Simulation summary

Calculations on the hexagonal Mg(0001)/orthorhombic MgSiN2(100) interface with r²SCAN+rVV10 with HSE06 band edges (remark: this method failed a lab check: a barrier's change between two metals on one substrate) yield an electron barrier of 3.01 eV and a hole barrier of 2.58 eV.

With r²SCAN+rVV10, we obtain for the orthorhombic Mo2C(010)/orthorhombic AlGaN2(010) [wurtzite (10-10)] interface a shortest distance across of 2.00 Å and an interface dipole of 0.341 eV.

With r2SCAN meta-GGA, we obtain for V3SiC in Cmcm, no. 63 a shear modulus of 125 GPa and a Young's modulus of 318 GPa.

Calculations on the hexagonal Ti5Si3(0001)/fcc Pd(111) interface with r²SCAN+rVV10 yield a work of separation of 4.97 J/m², a shortest distance across of 2.39 Å and a contact potential of -2.17 eV.

Calculations on Im-3m Fe(110) on Pnma CoB(001), fit 4 with r²SCAN+rVV10 yield a work of separation of 4.92 J/m², a shortest distance across of 2.05 Å and a contact potential of -0.146 eV.

With r²SCAN+rVV10, we obtain for the rhombohedral SnSb2Te4(0001)/orthorhombic KCuO2(010) interface a work of separation of 0.161 J/m², a shortest distance across of 3.52 Å and an interface dipole of 1.09 eV.

With r²SCAN+rVV10, we obtain for the hexagonal Re(10-10)/hexagonal GaN(10-10) interface (remark: this method failed a lab check: work of separation) a work of separation of 2.82 J/m².

With r²SCAN+rVV10, we obtain for Cu(001) on top of lithiophosphate-structured Li3PO4(110) (remark: this method failed a lab check: a work of adhesion's change between two substrates) a work of separation of 0.550 J/m², a work of adhesion (at most twice the metal's surface energy) of 0.555 J/m² and a contact angle of 137 degrees.

Calculations on the fcc Al(100)/tetragonal MnPd(001) interface with r²SCAN+rVV10 yield a work of separation of 4.45 J/m², a shortest distance across of 2.61 Å and a contact potential of -0.322 eV.

Calculations on P213 CoSi(100) on P-6m2 WC(10-10), fit 2 with r²SCAN+rVV10 yield a work of separation of 3.56 J/m², a shortest distance across of 1.82 Å and a contact potential of -0.916 eV.

With r²SCAN+rVV10, we obtain for the cubic K2O(111)/hexagonal MoTe2(0001) interface a work of separation of 0.302 J/m², a shortest distance across of 3.47 Å and an interface dipole of -1.87 eV.

Calculations on the interface of InP with Cd0.9375Hg0.0625S (substrate: InP(110)) with HSE06 with spin–orbit coupling (remark: this method failed a lab check: barrier for electrons) yield an electron barrier from the first layer into the second of -0.260 eV.

With r²SCAN+rVV10, we obtain for the cubic InAs(110)/monoclinic SrNb2O6(010) interface a work of separation of 0.301 J/m², a shortest distance across of 1.86 Å and an interface dipole of 0.669 eV.

Calculations on InSiS3 (2L) with r²SCAN+rVV10 yield a normal stiffness of 47.8 GPa/nm, a shear stiffness of 10.1 GPa/nm and a gap between the layers' outermost nuclei of 3.20 Å.

With r²SCAN+rVV10, we obtain for the fcc Co(110)/zinc-blende ZnTe(110) interface a shortest distance across of 2.48 Å and an interface dipole of 0.256 eV.

With HSE06 with spin–orbit coupling, we obtain for GaSb/In0.75Al0.125Ga0.125As on GaSb(001) an electron barrier from the first layer into the second of -0.735 eV, a hole barrier from the first layer into the second of 0.542 eV, a calculated first layer's gap of 0.589 eV and a calculated second layer's gap of 0.396 eV.

With r²SCAN+rVV10, we obtain for Tl(0001) on Al2O3(100) (β-gallia structure) (remark: this method failed a lab check: a work of adhesion's change between two substrates) a work of separation of 0.390 J/m², a work of adhesion (at most twice the metal's surface energy) of 0.393 J/m² and a contact angle of 99.3 degrees.

With r²SCAN+rVV10, we obtain for Pm-3m LaZn(110) on F-43m CuI(110) a shortest distance across of 2.39 Å and an interface dipole of -0.652 eV.

With r²SCAN with HSE06 band edges, we obtain for Yb deposited on AlAs(001) (remark: this method failed a lab check: a barrier's change between two contacts on one III–V crystal; this method failed a lab check: a barrier's change between two nitrides or other such compounds on Si or Ge) an electron barrier of 0.0678 eV and a hole barrier of 1.93 eV.

Calculations on R-3m PtCoO2(11-20) on P63mc BeO(11-20) with r²SCAN+rVV10 (remark: this method failed a lab check: work of separation) yield a work of separation of 0.811 J/m².

Calculations on Tb on Ga2AsP(001) with r²SCAN with HSE06 band edges (remark: this method failed a lab check: a barrier's change between two contacts on one III–V crystal; this method failed a lab check: a barrier's change between two nitrides or other such compounds on Si or Ge; 4f levels left out) yield an electron barrier of 0.564 eV and a hole barrier of 1.24 eV.

Calculations on Ca2Pt3O8 in R-3m, no. 166 with r2SCAN meta-GGA yield a density of 7.67 g/cm³, an energy above competing phases of -19 meV/atom and a cohesive energy of 4.92 eV/atom.

With r²SCAN+rVV10, we obtain for the cubic GaN(100)/sillenite Bi12SiO20(100) interface a work of separation of 2.85 J/m², a shortest distance across of 1.84 Å and an interface dipole of 3.75 eV.

Calculations on tetragonal Ba2ZrO4(110) with a TiO2(110) (P4_2/mnm) overlayer, fit 2 with r²SCAN+rVV10 with HSE06 band edges yield a valence offset (film less substrate) of -0.144 eV and a conduction offset (film less substrate) of -1.38 eV.